DFT results

Within r²SCAN+rVV10, one CO2 molecule in Si₂₂C₂₂O₃₃H₆₆ supercell representing low-k OSG (SiCOH) with one terminal methyl per Si (at one cell's bottleneck, centred 1.13 Å from the nearest atom of the undisturbed glass, closest contact O to H 2.30 Å, at the transition state) (remark: the glass is a bond-switching model) is found to have a highest harmonic normal-mode frequency of the gas species with the glass network fixed of 2420 cm-1, a 2nd highest harmonic frequency of the guest (host atoms fixed) of 1370 cm-1, a 3rd highest guest harmonic frequency in the frozen-host approximation of 630 cm-1, an ω_harm of the guest (4th highest mode, fixed host) of 610 cm-1, an ω_harm of the guest (5th highest mode, fixed host) of 170 cm-1 and an ω_harm of the guest (6th highest mode, fixed host) of 160 cm-1.

Within r²SCAN+rVV10, one H2O molecule in amorphous SiO₂ (densified) (at one cell's lowest site, centred 1.6 Å from the nearest atom of the undisturbed glass, closest contact H to O 1.64 Å, at rest) (remark: the glass is a bond-switching model) is found to have a highest harmonic normal-mode frequency of the gas species with the glass network fixed of 3540 cm-1, a 2nd highest harmonic frequency of the guest (host atoms fixed) of 3160 cm-1, a 3rd highest guest harmonic frequency in the frozen-host approximation of 1580 cm-1, an ω_harm of the guest (4th highest mode, fixed host) of 890 cm-1, an ω_harm of the guest (5th highest mode, fixed host) of 770 cm-1 and an ω_harm of the guest (6th highest mode, fixed host) of 630 cm-1.

Within r²SCAN+rVV10, one N2 molecule in amorphous hydrogenated silicon carbide (a-SiC:H) containing 42 at.% hydrogen (Si₄₀C₄₄H₆₀ model) (at one cell's lowest site, centred 2.27 Å from the nearest atom of the undisturbed glass, closest contact N to H 2.29 Å, at rest) (remark: the glass is a bond-switching model) is found to have a highest harmonic normal-mode frequency of the gas species with the glass network fixed of 2470 cm-1, a 2nd highest harmonic frequency of the guest (host atoms fixed) of 200 cm-1, a 3rd highest guest harmonic frequency in the frozen-host approximation of 180 cm-1, an ω_harm of the guest (4th highest mode, fixed host) of 140 cm-1, an ω_harm of the guest (5th highest mode, fixed host) of 100 cm-1 and an ω_harm of the guest (6th highest mode, fixed host) of 100 cm-1.

One CO molecule in amorphous SiN:H network in which H makes up 20% of the atoms (Si₄₄N₆₂H₂₆ cell) (at one cell's bottleneck, in a ring of 9 Si and 9 N atoms, centred 1.87 Å from the nearest atom of the undisturbed glass, closest contact C to H 1.84 Å, at the transition state) was studied in r²SCAN+rVV10 (remark: the glass is a bond-switching model; for the intact gas, which may also react with the glass), where its highest harmonic normal-mode frequency of the gas species with the glass network fixed equals 2000 cm-1, its 2nd highest harmonic frequency of the guest (host atoms fixed) equals 380 cm-1, its 3rd highest guest harmonic frequency in the frozen-host approximation equals 310 cm-1, its ω_harm of the guest (4th highest mode, fixed host) equals 240 cm-1 and its ω_harm of the guest (5th highest mode, fixed host) equals 180 cm-1.

Within r²SCAN+rVV10, one NH3 molecule in amorphous Si₂₈B₂₄N₅₄C₈H₁₀ cell representing SiBCN with 8 at.% H (at one cell's bottleneck, centred 1.47 Å from the nearest atom of the undisturbed glass, closest contact H to N 1.93 Å, at the transition state) (remark: the glass is a bond-switching model; for the intact gas, which may also react with the glass; the gas only turns or shifts at the saddle; counted from a lower form of the glass; a lower path may be missing) is found to have a highest harmonic normal-mode frequency of the gas species with the glass network fixed of 3670 cm-1, a 2nd highest harmonic frequency of the guest (host atoms fixed) of 3590 cm-1, a 3rd highest guest harmonic frequency in the frozen-host approximation of 3470 cm-1, an ω_harm of the guest (4th highest mode, fixed host) of 1650 cm-1, an ω_harm of the guest (5th highest mode, fixed host) of 1570 cm-1 and an ω_harm of the guest (6th highest mode, fixed host) of 1240 cm-1.

Within r²SCAN+rVV10, one CO2 molecule in CH₂-bridged OSG (SiCOH) with CH₂ at 25% of the bridging sites (modeled as Si₃₂C₁₆O₄₈H₃₂) (at one cell's bottleneck, in a ring of 8 Si, 2 C and 6 O atoms, centred 1.58 Å from the nearest atom of the undisturbed glass, closest contact O to H 2.32 Å, at the transition state) (remark: the glass is a bond-switching model) is found to have a highest harmonic normal-mode frequency of the gas species with the glass network fixed of 2410 cm-1, a 2nd highest harmonic frequency of the guest (host atoms fixed) of 1350 cm-1, a 3rd highest guest harmonic frequency in the frozen-host approximation of 630 cm-1, an ω_harm of the guest (4th highest mode, fixed host) of 620 cm-1, an ω_harm of the guest (5th highest mode, fixed host) of 220 cm-1 and an ω_harm of the guest (6th highest mode, fixed host) of 200 cm-1.

One CH4 molecule in amorphous Si₄₀O₄₀N₁₈C₁₀H₁₄ cell representing SiOCN with 11 at.% H (at one cell's bottleneck, in a ring of 11 Si, 2 C, 2 N and 7 O atoms, centred 2.29 Å from the nearest atom of the undisturbed glass, closest contact H to H 1.88 Å, at the transition state) was studied in r²SCAN+rVV10 (remark: the glass is a bond-switching model), where its ω_harm of the guest (7th highest mode, fixed host) equals 1350 cm-1, its ω_harm of the guest (8th highest mode, fixed host) equals 1330 cm-1, its ω_harm of the guest (9th highest mode, fixed host) equals 1320 cm-1, its ω_harm of the guest (10th highest mode, fixed host) equals 530 cm-1, its ω_harm of the guest (11th highest mode, fixed host) equals 330 cm-1 and its ω_harm of the guest (12th highest mode, fixed host) equals 260 cm-1.

One He atom in amorphous Si-O-C network in which 9% of the atoms are C and none are H (model stoichiometry Si₄₂C₁₀O₆₄) (at one cell's lowest site, centred 3.01 Å from the nearest atom of the undisturbed glass, closest contact He to O 3.01 Å, at rest) was studied in r²SCAN+rVV10 (remark: the glass is a bond-switching model), where its highest harmonic normal-mode frequency of the gas species with the glass network fixed equals 120 cm-1, its 2nd highest harmonic frequency of the guest (host atoms fixed) equals 90 cm-1 and its 3rd highest guest harmonic frequency in the frozen-host approximation equals 70 cm-1.

One Kr atom in amorphous SiCN:H with a hydrogen content of 21 at.% (simulation cell Si₄₆N₃₂C₂₆H₂₈) (at one cell's bottleneck, in a ring of 6 Si, 3 C and 3 N atoms, centred 0.7 Å from the nearest atom of the undisturbed glass, closest contact Kr to H 2.34 Å, at the transition state) was studied in r²SCAN+rVV10 (remark: the glass is a bond-switching model; bonds of the glass change), where its highest harmonic normal-mode frequency of the gas species with the glass network fixed equals 260 cm-1 and its 2nd highest harmonic frequency of the guest (host atoms fixed) equals 180 cm-1.

One N2 molecule in borophosphosilicate glass (Si₂₈B₆P₄O₇₅, B:P:Si = 3:2:14) (at one cell's bottleneck, in a ring of 5 Si, 1 B, 1 P and 7 O atoms, centred 2.26 Å from the nearest atom of the undisturbed glass, closest contact N to B 2.54 Å, at the transition state) was studied in r²SCAN+rVV10 (remark: the glass is a bond-switching model), where its highest harmonic normal-mode frequency of the gas species with the glass network fixed equals 2480 cm-1, its 2nd highest harmonic frequency of the guest (host atoms fixed) equals 270 cm-1, its 3rd highest guest harmonic frequency in the frozen-host approximation equals 230 cm-1, its ω_harm of the guest (4th highest mode, fixed host) equals 180 cm-1 and its ω_harm of the guest (5th highest mode, fixed host) equals 140 cm-1.

One Xe atom in amorphous SiO₂ network averaging 1/6 OH group per Si atom (model stoichiometry Si₃₆O₇₅H₆) (at one cell's bottleneck, in a ring of 10 Si and 10 O atoms, centred 2.01 Å from the nearest atom of the undisturbed glass, closest contact Xe to O 2.88 Å, at the transition state) was studied in r²SCAN+rVV10 (remark: the glass is a bond-switching model), where its highest harmonic normal-mode frequency of the gas species with the glass network fixed equals 140 cm-1 and its 2nd highest harmonic frequency of the guest (host atoms fixed) equals 80 cm-1.

One triplet O2 molecule in amorphous SiCN:H with a hydrogen content of 39 at.% (simulation cell Si₃₆N₂₂C₂₈H₅₄) (at one cell's lowest site, centred 2.79 Å from the nearest atom of the undisturbed glass, closest contact O to H 2.67 Å, at rest) was studied in r²SCAN+rVV10 (remark: the glass is a bond-switching model; the search can miss sites where the gas takes an electron or reacts), where its highest harmonic normal-mode frequency of the gas species with the glass network fixed equals 1620 cm-1, its 2nd highest harmonic frequency of the guest (host atoms fixed) equals 60 cm-1, its 3rd highest guest harmonic frequency in the frozen-host approximation equals 60 cm-1 and its ω_harm of the guest (4th highest mode, fixed host) equals 40 cm-1.

Within r²SCAN+rVV10, one H2 molecule in organosilicate glass (SiCOH) with CH3/Si = 1/3 (Si₃₀C₁₀O₅₅H₃₀ model) (at one cell's lowest site, centred 2.37 Å from the nearest atom of the undisturbed glass, closest contact H to H 2.55 Å, at rest) (remark: the glass is a bond-switching model) is found to have a highest harmonic normal-mode frequency of the gas species with the glass network fixed of 4360 cm-1, a 2nd highest harmonic frequency of the guest (host atoms fixed) of 280 cm-1, a 3rd highest guest harmonic frequency in the frozen-host approximation of 250 cm-1, an ω_harm of the guest (4th highest mode, fixed host) of 220 cm-1, an ω_harm of the guest (5th highest mode, fixed host) of 170 cm-1 and an ω_harm of the guest (6th highest mode, fixed host) of 150 cm-1.

One CH4 molecule in porous organosilicate glass (SiCOH) with two methyl groups to three Si (modelled as Si27C18O45H54) (at one cell's bottleneck, centred 2.66 Å from the nearest atom of the undisturbed glass, closest contact H to H 2.25 Å, at the transition state) was studied in r²SCAN+rVV10 (remark: the glass is a bond-switching model; one of the path's saddles is unconfirmed, so the barrier may be too low), where its highest harmonic normal-mode frequency of the gas species with the glass network fixed equals 3150 cm-1, its 2nd highest harmonic frequency of the guest (host atoms fixed) equals 3130 cm-1, its 3rd highest guest harmonic frequency in the frozen-host approximation equals 3120 cm-1, its ω_harm of the guest (4th highest mode, fixed host) equals 3010 cm-1, its ω_harm of the guest (5th highest mode, fixed host) equals 1550 cm-1 and its ω_harm of the guest (6th highest mode, fixed host) equals 1540 cm-1.

One H2O molecule in hydrogenated amorphous silicon, with 10% H (modelled as H12Si108) (at one cell's bottleneck, in a ring of 10 Si atoms, centred 1.92 Å from the nearest atom of the undisturbed glass, closest contact O to Si 1.86 Å, at the transition state) was studied in r²SCAN+rVV10 (remark: a learned potential made the glass; for the intact gas, which may also react with the glass; the gas is partly an ion, which semilocal DFT favours; a lower path may be missing), where its ω_harm of the guest (7th highest mode, fixed host) equals 410 cm-1 and its ω_harm of the guest (8th highest mode, fixed host) equals 350 cm-1.

Within r²SCAN+rVV10, one Ar atom in a-Si₄O₅N₂ (at one cell's bottleneck, in a ring of 7 Si, 3 N and 4 O atoms, centred 2.15 Å from the nearest atom of the undisturbed glass, closest contact Ar to O 2.57 Å, at the transition state) (remark: a learned potential made the glass) is found to have a highest harmonic normal-mode frequency of the gas species with the glass network fixed of 280 cm-1 and a 2nd highest harmonic frequency of the guest (host atoms fixed) of 170 cm-1.